Q: What does PBE+D3(BJ) give for a sheet of WMoS2Se2 (Cm) (2 layers) (remark: doubtful)?
A: The ionization energy is 4.72 eV.

Task: estimate the GGA-PBE result for Al2B2N3P(010) (Cm) (5.4 Å film).
Answer: computed lowest direct bandgap 1.860 eV

Q: What does PBE+D3(BJ) give for HfTiS2Se2 (Pm) (remark: doubtful)?
A: The mean density of states in a window of roughly ±0.2 eV centred on EF is 0.128 states/eV per atom.

Task: estimate the r²SCAN result for a 2D sheet of PdTa2TeS2Se3 (remark: doubtful).
Answer: work function φ 5.00 eV